DFT results

## YWB4 (Pbam, no. 55)
r2SCAN+rVV10 results
D_calc: 8.29 g/cc
ΔE vs. competing phases: -44 meV/atom
E_coh: 6.97 eV atom⁻¹

## Ge2Te3 (R-3, no. 148)
r2SCAN+rVV10 results
D_calc: 5.17 g/cc
ΔE vs. competing phases: 2 meV/atom
E_coh: 3.18 eV atom⁻¹

## In12OsV3O28 (Imm2, no. 44)
r²SCAN results
D_calc: 6.79 g/cc
ΔE vs. competing phases: 61 meV/atom
E_coh: 4.87 eV atom⁻¹

## Sc2Fe3Ir (P6_3/mmc, no. 194)
r²SCAN results
D_calc: 8.19 g/cc
ΔE vs. competing phases: 40 meV/atom
E_coh: 5.30 eV atom⁻¹
density of states at the Fermi level: 0.55 per eV per atom

## AgZn2Al (R-3m, no. 166)
r2SCAN+rVV10 results
D_calc: 7.21 g/cc
ΔE vs. competing phases: 42 meV/atom
E_coh: 2.57 eV atom⁻¹
density of states at the Fermi level: 0.26 per eV per atom

## La4Ir6O19 (I23, no. 197)
GGA-PBEsol results
D_calc: 9.17 g/cc
ΔE vs. competing phases: 24 meV/atom
density of states at the Fermi level: 0.50 per eV per atom

## Li4Fe3Cr3Sb2O16 (Cm, no. 8)
r²SCAN results
D_calc: 4.92 g/cc
ΔE vs. competing phases: 18 meV/atom
E_coh: 4.91 eV atom⁻¹

## beta-PbO2
r2SCAN+U+rVV10 results
D_calc: 9.49 g/cc
density of states at the Fermi level: 0.042 per eV per atom
experimental value: density 9.375 g/cm³ (β, single crystal)